First-principles data

ring-opening step cyclo[CCCH(O)CCHCH]* -> CCHCHCCCHO* on the Mo(111) surface / optB88-vdW//rev-vdW-DF2 (remark: the same calculation in rev-vdW-DF2 missed its lab check) / activation barrier from the adsorbed reactant: 0.29 eV
dissociation of adsorbed CH₃CH(CH₃)C(CH₃)CH₃ into adsorbed CH₃C(CH₃)C(CH₃)CH₃ and H on Ru(101̄5) / r²SCAN+rVV10//rev-vdW-DF2 (remark: the same calculation in rev-vdW-DF2 missed its lab check) / activation barrier from the adsorbed reactant: 0.04 eV